Calculated properties

| Crystal | Case | Method | Remark | Result |
|---|---|---|---|---|
| a free-standing (101) film of 7 cation layers cut from polar orthorhombic (Pca21) Hf0.5Zr0.5O2 | polar axis c, Hf and Zr in alternate planes, bare | HSE06 on r²SCAN+rVV10 geometries | not checked against measurements; the k-mesh can miss a band edge | ionization energy (IE) of the surface toward which the polarization points 5.35 eV; ionization potential of the negatively polarized surface 7.39 eV; electron affinity of the positive polar surface 1.57 eV; electron affinity (EA) on the face with negative polarisation charge 3.60 eV; calculated Eg (counting any surface states) 3.79 eV |
| In dangling-bond defect (two In–P back bonds, one In–O) in the interfacial region of Al₂O₃ on In-terminated InP(001) | 0.4 Å into the InP from interface 2, the lower cation-terminated (001) face of InP against Al2O3, total charge 0, reaction: In• + H2O → In-OH + H | HISS | one path at one site in one model; the released atom ends up bonded, not free; not checked against measurements | saddle-point energy relative to the neutral dangling bond and H₂O at infinite separation 1.07 eV |
| amorphous multicomponent oxide with In, Ga and Zn cations in a mole ratio of 2:1:2 | Ga atom (bonded to 4 O at 1.83 to 1.97 Å), non-defective cell, melt-quench realization 3 | LAK on r²SCAN geometries | such values missed their lab check; a learned potential made the glass | ⁷¹Ga C_Q 26.8 MHz |
| Ge (Fd-3m) with Sb on 1.56% of the Ge sites (6.8×10²⁰ cm⁻³) | periodic array of neutral dopants, at the undoped r2SCAN lattice, no spin-orbit coupling, conduction band edge taken at L | r2SCAN meta-GGA | the same calculation in HSE06 missed its lab check; the band edge that is followed isn't the host's outermost in this method | calculated band gap change of the undoped host at the same electron concentration in a jellium background -0.007 eV |
| amorphous Al₂O₃ surface bearing 7.2 OH groups per nm² | reaction O-H* + HfCl4 → O-HfCl3* + HCl at a full inhibitor layer of acetic acid (bound by AcOH + OH* → C2H3O2* + H2O; 5.4 per nm²), less one molecule per cell,, 10 Pa gas pressure, 1.11 nm² cell | transition-state theory on r²SCAN+rVV10 | not checked against measurements; one patch of a glass that a learned potential made; the reference layer relaxed to a lower form; the slab has a lower form; with estimated vibrations | log10 of the net turnover frequency in s⁻¹ at 150 °C, neglecting competing reactions -9.9; log10 of the net turnover frequency in s⁻¹ at 250 °C, neglecting competing reactions -5.5; log10 of the net turnover frequency in s⁻¹ at 350 °C, neglecting competing reactions -2.8 |
| interstitial H in non-crystalline InGaZnO₄ | charge: -1, geometry: hydroxyl, O–Zn: 1.97 Å, O–Ga: 2.01 Å, H to next O: 1.87 Å | r2SCAN meta-GGA | a learned potential made the glass; this method's wavenumbers just missed their lab check | harmonic O-H stretching frequency 3456 cm-1; interatomic distance of the O–H bond 0.980 Å; q_Bader(H) 0.61 e |
| amorphous multicomponent oxide with In, Ga and Zn cations in a mole ratio of 2:1:1 | O atom (neighbours Ga at 1.82 Å (which has 4 O), In at 2.13 Å (6 O), In at 2.31 Å (5 O); 2.36 Å from the defect) at an O vacancy (charge 0; the missing O was bonded to 2 Ga and 1 Zn; nearest metals Ga at 1.4 Å, Ga at 1.5 Å, Zn at 2.1 Å, Ga at 2.8 Å and Ga at 3.7 Å) | HSE06 ΔSCF on r²SCAN geometries | not checked against measurements; a learned potential made the glass | XPS chemical shift ΔEb of the O 1s level relative to its mean in the defect-free film 0.10 eV |
| uncovered (111) face of CoSi₂ with a terminal silicon–cobalt–silicon trilayer | surface Co atom (bonded to 7 Si, and to Cl of the adsorbate; 0.5 Å below the adsorbate-free surface's top heavy atom; one of 2 alike) beside reacted Cl2 (split into 2 × Cl (on Co and Si)), surface concentration Γ = 0.91 nm⁻² | PBEsol ΔSCF on r²SCAN+rVV10 geometries | its lab check passed, but had no case like this; other products may be lower | Co 2p3/2 relative binding energy (substrate line set to zero) -0.29 eV |